1. cubic zirconium disulfide (ZrS₂) (#227): HSE06 hybrid DFT theoretical band gap 1.2 eV [expt.: ZrS2 (phase not stated): band gap 1.7 eV (bulk)]
2. CaBi2HfO6 (R3), -2.4% biaxial strain in the (0001) plane: G0W0+BSE binding energy of the lowest direct exciton 0.388 eV, energy of the lowest bright exciton 4.118 eV, refractive index at 589 nm with excitons 2.465